Crystal; Symmetry; System; Functional; Remark; Ru-Al bond length (most elongated bond of this type) under a tensile strain of 15% [Å]; Ru-Al bond length (most elongated bond of this type) under a tensile strain of 17.5% [Å]; Ru-Al bond length (most elongated bond of this type) under a tensile strain of 20% [Å]; Ru-Al bond length (most elongated bond of this type) under a tensile strain of 22.5% [Å]; Ru-Al bond length (most elongated bond of this type) under a tensile strain of 25% [Å]; Ru-Al bond length (most elongated bond of this type) under a tensile strain of 27.5% [Å]
RuAl; Pm-3m; [111] tensile deformation with full transverse and shear relaxation; r²SCAN; "run without spin, though a magnetic state lies lower at the highest stress; past the first instability in r2SCAN"; 2.969; 3.033; 3.098; 3.162; 3.227; 3.292